PET-OMAD-S (machine-learned potential) run on Lu₃GeSe₂ (Immm) finished: ΔE_f = -1.38 eV/atom
AM05 run on CsTlTe (P3m1) (remark: doubtful: it includes the strain energy of another functional's geometry) finished: ΔE_f = -0.62 eV/atom
GGA-PBEsol run on Y₂ZrRh₃ (P-3m1) finished: ΔE_f = -0.77 eV/atom
SevenNet-l3i5 (machine-learned potential) run on CuSbF₆ (R-3) finished: ΔE_f = -2.06 eV/atom
r2SCAN meta-GGA run on In₂AlGaB₂Sb₆ (P1) finished: ΔE_f = 0.07 eV/atom
GGA-PBEsol run on MgCd₂Zn₂Se₅ (Imm2) finished: ΔE_f = -0.72 eV/atom
DFT-LDA run on CdPt₃O₆ (Cmmm) (remark: doubtful: it includes the strain energy of another functional's geometry) finished: ΔE_f = -0.99 eV/atom
GGA-PBEsol run on AuGeTaO₅ (C2/c) finished: ΔE_f = -1.70 eV/atom
HSE06 hybrid DFT run on LaAuN (P4/nmm) finished: ΔE_f = -0.89 eV/atom
r²SCAN+rVV10 run on SnSi2P3 (P1) finished: ΔE_f = -0.09 eV/atom
SevenNet-l3i5 (machine-learned potential) run on CaNi2Ge2 (I4/mmm) finished: ΔE_f = -0.55 eV/atom
GGA-PBEsol run on Mg₂Rh₄ZnSi (P4/mmm) finished: ΔE_f = -0.64 eV/atom